Simulation summary

AlGa3N3P (space group P3m1, no. 156) by SCAN+rVV10 → volume 13.2 Å^3/atom
Sr4SbPBr2 (space group I-4m2, no. 119) by PBEsol → volume 32.7 Å^3/atom
Zn4BeS5 (space group I-4m2, no. 119) by BEEF-vdW → heat of formation -0.90 eV/atom
MnPtS4 (space group P2/m, no. 10) by HSE12s (remark: not the ground state) → magnetic moment per atom 0.50 Bohr magnetons per atom